At the SevenNet-0 (machine-learned potential) level, Hf2Si4C3Ge3 [P3m1, No. 156] (remark: doubtful: it includes the strain energy of another functional's geometry) shows a formation energy per atom of 0.09 eV/atom.
According to DFT-LDA, AlBi3O6 [R3, No. 146] (remark: doubtful: it includes the strain energy of another functional's geometry) has a formation energy per atom of -1.80 eV/atom.
At the r2SCAN+D4 level, ordered Ga0.5Al1.5O3 [Cm, No. 8] (remark: doubtful: it includes the strain energy of another functional's geometry) shows a formation energy per atom of -3.07 eV/atom.
According to GGA-PBE, AlGe2TaO6 [Fm-3m, No. 225] (remark: doubtful: it includes the strain energy of another functional's geometry) has a formation energy per atom of -1.89 eV/atom.